a-HfO2 with an OH site density of 6.7 sites/nm², reaction O-H* + HfCl4 → O-HfCl3* + HCl at a full inhibitor layer of pivalic acid (bound by tBuCOOH + OH* → C5H9O2* + H2O; 3.3 per nm²), 1.19 nm² of surface per supercell by ωB97M-V//r2SCAN+rVV10 (remark: not checked against measurements; one patch of a glass that a learned potential made; the inhibitors move aside, over an unknown barrier) -> reaction energy to the adsorbed products, relative to the separated reactants -1.32 eV, ΔE_rxn (separated reactants → separated products) -0.53 eV
amorphous MoO3 with 4.1 × 10¹⁴ OH/cm² (model of Mo native oxide), reaction C6H6N* + H2 → aniline + H* at a full inhibitor layer of aniline (bound by aniline + OH* → C6H6N* + H2O; 2.7 per nm²), 1.46 nm² of surface per supercell by rev-vdW-DF2//r2SCAN+rVV10 (remark: r2SCAN+rVV10 missed its lab check on layers' densities and losses; a structure isn't fully relaxed; one patch of a glass that a learned potential made) -> ΔE_rxn (separated reactants → separated products) 1.18 eV, desorption energy of the gaseous by-product 0.73 eV
a-SiO2 with an OH site density of 4.1 sites/nm², reaction [C6H6O3P]* + Ru(tmm)(CO)3 → [C6H6O3P]Ru(tmm)(CO)2* + CO (Ru(tmm)(CO)3 = tricarbonyl(trimethylenemethane)ruthenium) at a full inhibitor layer of phenylphosphonic acid (bound by PhPO3H2 + OH* → PC6H6O3* + H2O; 3.4 per nm²), less one molecule per cell,, 1.45 nm² of surface per supercell by ωB97M-V//r2SCAN+rVV10 (remark: not checked against measurements; one patch of a glass that a learned potential made; the slab has a lower form) -> reaction energy to the adsorbed products, relative to the separated reactants 0.04 eV, ΔE_rxn (separated reactants → separated products) 0.22 eV
bare Cu(111), reaction [C2H3O2]* + CoCp(CO)2 → [C2H3O2]Co(C5H5)(CO)* + CO (CoCp(CO)2 = dicarbonyl(cyclopentadienyl)cobalt) at a full inhibitor layer of acetic acid (bound by AcOH → C2H3O2* + ½ H2; 6.7 per nm²), less one molecule per cell,, 1.48 nm² cell by optB88-vdW//r2SCAN+rVV10 (remark: not checked against measurements) -> reaction energy to the adsorbed products, relative to the separated reactants 0.88 eV, ΔE_rxn (separated reactants → separated products) 0.92 eV
clean Ru(0001) surface, reaction Co(CO)3(NO) → Co(CO)2(NO)* + CO* at a full inhibitor layer of (dimethylamino)trimethylsilane (bound by SiMe3(NMe2) → SiC5H14N* + ½ H2; 1.9 per nm²), 1.57 nm² of surface per supercell by r2SCAN+rVV10 (remark: not checked against measurements; the inhibitors move aside, over an unknown barrier) -> reaction energy to the adsorbed products, relative to the separated reactants -3.60 eV
wz-CoO(0001) with 5.7 bridging OH nm⁻², as a model of the native oxide on cobalt, reaction O-H* + HfCl4 → O-HfCl3* + HCl at a full inhibitor layer of 3-hexyne (bound by hexyne + H* → C6H11*; 2.8 per nm²), less one molecule per cell,, 1.40 nm² of surface per supercell by optB88-vdW//r2SCAN+rVV10 (remark: not checked against measurements; this method nearly closes the oxide's gap) -> ΔE_rxn (separated reactants → separated products) -1.72 eV
clean TiN(100) surface, reaction [C2H5S]* + Ru(EtCp)2 → EtCp* + [C2H5S]Ru(EtCp) (Ru(EtCp)2 = bis(ethylcyclopentadienyl)ruthenium) at a full inhibitor layer of diethyl sulfide (bound by Et2S → C2H5S* + C2H5*; 2.2 per nm²), 1.78 nm² of surface per supercell by rev-vdW-DF2//r2SCAN+rVV10 (remark: not checked against measurements) -> reaction energy to the adsorbed products, relative to the separated reactants 0.85 eV
W(110)-(2×1)-O (0.5 ML, threefold hollow sites), reaction [C4H9S]* + HfCl4 → Cl* + [C4H9S]HfCl3* at a full inhibitor layer of butanethiol (bound by BuSH → C4H9S* + ½ H2; 5.3 per nm²), less one molecule per cell,, 1.70 nm² of surface per supercell by r2SCAN+rVV10 (remark: not checked against measurements; the reference layer relaxed to a lower form) -> reaction energy to the adsorbed products, relative to the separated reactants -0.98 eV, ΔE_rxn (separated reactants → separated products) 1.32 eV
clean Mo(110) surface, reaction [C4H11O3Si]H* + MoCl5 → [C4H11O3Si]MoCl4* + HCl at a full inhibitor layer of butyltrihydroxysilane (bound by Si(nBu)(OH)3 → SiC4H11O3* + ½ H2; 5.2 per nm²), 1.54 nm² of surface per supercell by rev-vdW-DF2//r2SCAN+rVV10 (remark: not checked against measurements; a product has no bond to the surface, and might desorb; the reference layer relaxed to a lower form) -> ΔE_rxn (separated reactants → separated products) -0.18 eV
β-Si3N4(0001) with 6.0 OH and 6.0 NH per nm², carrying the product of O-H* + RuCpEt(CO)2 → O-Ru(C5H5)(CO)2* + C2H6, reaction Ru(C5H5)(CO)2* + H2 → RuH(CO)2* + CpH, 1.50 nm² cell by r2SCAN+rVV10 (remark: not checked against measurements; the slab has a lower form) -> reaction energy to the adsorbed products, relative to the separated reactants 0.21 eV, ΔE_rxn (separated reactants → separated products) 1.62 eV, reaction energy from the separated reactants to the separated products, with the surface annealed 1.18 eV, desorption energy of the gaseous by-product 1.41 eV